Simulation summary

DFT (r2SCAN) gives La2Ni2Ga3 [C2/m, no. 12] a mean net atomic charge of La from Bader analysis of 1.22 e, a mean net atomic charge of Ni from Bader analysis of -0.73 e and a mean net atomic charge of Ga from Bader analysis of -0.33 e.